Calculated properties

Bi12Rh3Ti [R-3] by r²SCAN+rVV10 => ΔEf -0.09 eV/atom
Sc2BiTe [P63/mmc] by r²SCAN => ΔEf -1.09 eV/atom
Nb2Sr3CS4 [P21/c] by r²SCAN => ΔEf -1.79 eV/atom
MgCuGe3N5 [P21] by r²SCAN => ΔEf -0.30 eV/atom
FeSc [P6/mmm] by r²SCAN => ΔEf 0.17 eV/atom
Al2C [P21/c] by r²SCAN => ΔEf -0.12 eV/atom
Mo4AlLiO8 [P63mc] by r²SCAN+U => ΔEf -2.22 eV/atom
Ti2PN [Pbcm] by r²SCAN+rVV10 => ΔEf -1.58 eV/atom
NbFeO2F4 [Pc] by r²SCAN+U+rVV10 => ΔEf -2.82 eV/atom
Al6Fe3MoSi2 [P4/mmm], spin-unpolarized by r²SCAN => ΔEf -0.25 eV/atom
Cu2TbAg6K5F32 [C2] by HSE06 => ΔEf -1.85 eV/atom
InPdTi2 [I4/mmm] by PBEsol => ΔEf -0.37 eV/atom
Sc2TeO6 [P42/mnm], no spin by r²SCAN+rVV10 => ΔEf -2.75 eV/atom
Cu2FeAlTe4 [P-4m2] by r²SCAN+rVV10 => ΔEf -0.22 eV/atom
CuLiNaOF2 [P-1] by r²SCAN => ΔEf -2.24 eV/atom
SiTe3 [R3] by r²SCAN+rVV10 => ΔEf 0.03 eV/atom
ThScMnO5 [I4mm] by r²SCAN+U => ΔEf -3.25 eV/atom
FeSb3O6 [Pc] by r²SCAN+U+rVV10 => ΔEf -1.51 eV/atom
MgAu3Al5 [P4/nmm] by r²SCAN => ΔEf -0.45 eV/atom
Mn2Er2O7 [Fd-3m] by r²SCAN+U => ΔEf -2.96 eV/atom
TaHf4BC4 [I4/m] by r²SCAN => ΔEf -0.96 eV/atom
YMg2O6P [P-1] by r²SCAN+rVV10 => ΔEf -3.09 eV/atom
GaSiBO5 [P1] by r²SCAN => ΔEf -2.54 eV/atom
Ni2CoV3Si3 [Amm2] by PBEsol => ΔEf -0.61 eV/atom